Calculated properties

CuAu5, thin (100)-oriented layer, about 10 Å thick by PBEsol (remark: doubtful) -> DOS near EF (about ±0.2 eV) 0.368 states/eV per atom